Calculated properties

bare (110)-oriented tungsten surface, surface W atom (bonded to 10 W, and to W and Cl of the adsorbate; level with the adsorbate-free surface's top heavy atom; one of 2 alike) beside reacted WCl5 (split into Cl3W (on W) and 2 × Cl (on W)), coverage 0.88 × 10¹⁴ cm⁻² by r2SCAN ΔSCF on r2SCAN+rVV10 geometries (remark: its lab check passed, but had no case like this; other products may be lower) → Fermi-referenced W 4f7/2 XPS binding energy calibrated to a single measured peak 31.18 eV, W 4f7/2 core-level shift with respect to the substrate line -0.21 eV, W 4f7/2 core-level shift excluding final-state screening, relative to the same line of the substrate -0.15 eV, core-hole screening contribution to the W 4f7/2 BE shift relative to the substrate signal -0.06 eV